ZrOsBe in Pnma, orthorhombic, wavelength: 450, thickness: 10 by PBEsol → minimum plasma frequency over polarization directions 2.26 eV, optical reflectivity at a wavelength of 450 nm 57 %, plasmonic figure of merit −ε′/ε″ at 450 nm 0.15, lightness in CIE L*a*b* colour space 81, CIELAB red–green component 1, b* 2
RbZr$_{3}$C$_{2}$O$_{2}$ in P6$_{3}$/mmc, hexagonal, wavelength: 633, thickness: 10 by r2SCAN → minimum plasma frequency over polarization directions 0.31 eV, width of the transparency window above the lowest plasmon 0.08 eV, optical reflectivity at a wavelength of 633 nm 38 %, plasmonic figure of merit −ε′/ε″ at 633 nm 0.00, lightness in CIE L*a*b* colour space 63, CIELAB red–green component 8
NaCaBe$_{4}$As$_{4}$ in Cmmm, orthorhombic by r2SCAN+rVV10 → minimum plasma frequency over polarization directions 0.83 eV, α$_{sol}$ (flat surface) 57 %, plasmonic figure of merit −ε′/ε″ at 633 nm 0.00, optical reflectivity at a wavelength of 633 nm 12 %, luminous transmittance in daylight (10 nm film) 81 %, reflectance difference between polarizations at 633 nm 29 points
CaSn$_{2}$Bi in P4/mmm, tetragonal, wavelength: 633, thickness: 10 by PBE → minimum plasma frequency over polarization directions 6.31 eV, optical reflectivity at a wavelength of 633 nm 80 %, plasmonic figure of merit −ε′/ε″ at 633 nm 1.42, lightness in CIE L*a*b* colour space 91, CIELAB red–green component -1, b* 7